We ran r²SCAN+rVV10 on MoLuO₄ (P2/c, No. 13) and found that its cell volume per atom is 11.6 A^3/atom. We ran r²SCAN, against HSE06's band edges on substitutional Co on the Cu site (CoCu) in GaIn₂Cu₃Se₆ (C2, No. 5) and found that its E_C − E_D is 0.09 eV and its distance of the deepest charge transition level from the closer band edge is 0.09 eV. We ran r²SCAN on Ni5Ir6 (P-1) and found that its density is 17.23 g/cm^3, its formation energy ΔE_cp relative to the most competing phases is 26 meV per atom, its cohesive energy E_c is 5.99 eV per atom and its density of states at the Fermi energy is 1.04 per eV per atom. We ran the Bethe-Salpeter equation (on r²SCAN's bands) on BaTe₂O₆ (Cmcm, No. 63) and found that its lowest singlet exciton binding energy from the Bethe–Salpeter equation is 0.583 eV, its energy separation from S_1 to the first bright excitonic state is 0.000 meV, its energy of the first non-dark singlet exciton relative to the lowest singlet is 0.000 meV, its total oscillator strength f_tot of the first bright exciton is 0.69 per nm³, its polarization-maximized oscillator strength of the lowest bright excitonic transition is 2.1 per nm³ and its ΔE_ST is 103.1 meV. When B3 AlAs is calculated with the study of doping limits (r²SCAN, against HSE06's band edges), the n-type Fermi-level pinning position below the conduction band edge is -0.57 eV and the lowest Fermi level attainable by p-type doping, referenced to the VBM is -0.33 eV. We ran HSE06 on InHgCuTe₃ (I4̄2d, No. 122) and found that its calculated E_g^dir is 0.64 eV, its calculated band-gap energy (incl. SOC) is 0.37 eV, its density is 6.56 g/cm^3 and its formation energy ΔE_cp relative to the most competing phases is 2 meV per atom. When the (102) surface of Zr4PdCd (P4/mmm) is calculated with PBEsol, the γ_surf is 1.78 J m⁻². We ran a search for hops corrected in HSE06 (with a learned potential, which alone relaxed some or all structures) on MnZnTeO₆ (P3̄1c, No. 163) (remark: here with no correction for the supercell's size) and found that its activation energy for oxygen migration by the vacancy mechanism along the most favourable path, calculated with HSE06 is 1.75 eV. When Mo₂SeS₃ (P6₃/mmc, No. 194) is calculated with DD-RSH-CAM with spin-orbit coupling, the offset of the lowest direct gap above the band gap calculated with DD-RSH-CAM is 0.44 eV. When MgZnSnO4 (Imma) is calculated with r²SCAN, the density is 5.64 g/cm^3, the formation energy ΔE_cp relative to the most competing phases is -8 meV per atom and the cohesive energy E_c is 4.68 eV per atom. When InZn₂AgTe₄ (I4̄2m, No. 121) is calculated with the study of doping limits (r²SCAN, against HSE06's band edges), the n-type Fermi-level pinning position below the conduction band edge is 0.39 eV, the lowest Fermi level attainable by p-type doping, referenced to the VBM is 0.22 eV and the lower of the two doping limits, each measured into the gap from its band edge is 0.22 eV. When WSn₇Hg₈Ag₁₆Se₈S₂₄ (Cm, No. 8) is calculated with r²SCAN+rVV10 (remark: the magnetic order is undecided), the magnetic moment per atom is 0.01 μ_B/atom. We ran HSE06 on Ga₁₅ScAg₁₆Se₂₄S₈ (P1, No. 1) and found that its calculated band-gap energy (incl. SOC) is 1.66 eV, its density is 5.28 g/cm^3 and its formation energy ΔE_cp relative to the most competing phases is 16 meV per atom. We ran r²SCAN+rVV10 on RuCd₂₄Hg₇Te₃₂ (P4̄2m, No. 111) and found that its largest atom-resolved magnetic moment is 1.30 μB and its net magnetization is 0.01 T. We ran r²SCAN+rVV10 on ZnY₄Te₃ (Cmcm, No. 63) and found that its formation energy is -1.27 eV per atom. We ran r²SCAN on cubic GaAs and found that its density is 5.27 g/cm^3, its formation energy ΔE_cp relative to the most competing phases is -450 meV per atom and its cohesive energy E_c is 3.30 eV per atom. Experiment gives GaAs (F-43m) a density of 5.32 g/cm³ (semi-insulating) and a cohesive energy of 3.26 eV per atom (printed per chemical bond, four bonds per atom pair). We ran r²SCAN on a Cl interstitial defect (Clᵢ) in Nb₆Sr₇O₂₁ (R3̄, No. 148) (remark: with one O atom pushed out of its site) and found that its V(host + one Cl atom) − V(host) is 15.2 Å^3. When a Co interstitial defect (Coᵢ) in HfSi₂O₆ (C2/c, No. 15) is calculated with r²SCAN, the single-atom cobalt binding energy in the host is -4.19 eV, the V(host + one Co atom) − V(host) is 5.6 Å^3 and the ΔM_tot of the cell on adding one Co atom is 1 μB. We ran r²SCAN on the (100) surface of OsSi (Pm-3m) and found that its vacuum work function is 4.61 eV. When Cs2AgF4 (Cmce) is calculated with r²SCAN, the equilibrium crystal shape (ECS) elongation is 1, the Wulff shape flatness is 1.74, the relative area of the most exposed facet family in the Wulff construction is 47 %, the mean specific surface energy of the Wulff polyhedron is 0.19 J m⁻², the formation energy of a 5 nm nanoparticle is -2.285 eV per atom and the sphericity of the equilibrium crystal shape is 0.794. We ran r²SCAN on Ru₂SiB₂ (I4/mmm, No. 139) and found that its density is 8.10 g/cm^3, its formation energy ΔE_cp relative to the most competing phases is -6 meV per atom, its cohesive energy E_c is 6.37 eV per atom and its density of states at the Fermi energy is 0.17 per eV per atom. We ran r²SCAN+U+rVV10 on NbMoO4 (Cmmm) and found that its magnetic moment per atom is 0.00 μ_B/atom. We ran r²SCAN on a neutral vacant Fe site (VFe) in D03 GaFe₃ (Fm3̄m, No. 225) and found that its total magnetic moment change ΔM upon vacancy formation is -2.4 μB. When cubic BaTiO3 (Pm-3m) is calculated with HSE06, the calculated E_g is 3.26 eV. Measurements on it find a band gap of 3.41 eV (thermal gap from high-temperature equilibrium conductivity (above 600 C), conductivity minimum vs PO2). When NaGaSe₂O₈(001) surface (C2/m, No. 12) is calculated with band alignment in G0W0 (on r²SCAN's bands), the G0W0 ionization potential of the most stable surface is 8.30 eV and the EA (G0W0) is 2.20 eV. When Al₅Ir₃La₂ (Ibam, No. 72) is calculated with r²SCAN, the shear modulus μ is 50 GPa and the Young modulus is 132 GPa. We ran PET-MAD, by classical dynamics on Ag17In9 (Cm) (temperature: 600) and found that its average coefficient of linear thermal expansion between 300 K and 600 K from MD simulations using a universal machine-learning potential is 32.9 ×10⁻⁶ K⁻¹. We ran r²SCAN+rVV10 on AgSbS (Pnma, No. 62) and found that its shear modulus μ is 10 GPa and its Young modulus is 28 GPa. We ran r²SCAN on AlSc₂ (P6₃/mmc, No. 194) and found that its cell volume per atom is 21.3 A^3/atom. We ran r²SCAN+rVV10 on MnMg₄Te₄Se (I4̄, No. 82) and found that its density is 3.92 g/cm^3, its formation energy ΔE_cp relative to the most competing phases is 21 meV per atom and its cohesive energy E_c is 3.35 eV per atom. When InTiZrN(101̄0) surface (P3̄m1, No. 164) is calculated with r²SCAN, the γ_surf is 1.43 J m⁻². When Ga₄Y₂Ba₆O₁₅(101) surface (P2/c, No. 13) is calculated with r²SCAN (remark: perhaps lowered by a distortion), the γ_surf is 0.92 J m⁻².